Calculated properties

Task: estimate the hybrid DFT (HSE06) result for Sn₃Ag₂Au [P6₃/mmc].
Answer: density of states within about 0.4 eV of the Fermi level 0.292 states/eV per atom

Task: estimate the r2SCAN+D3(BJ) result for C₄F₄S₃ [P-1].
Answer: theoretical band gap 2.40 eV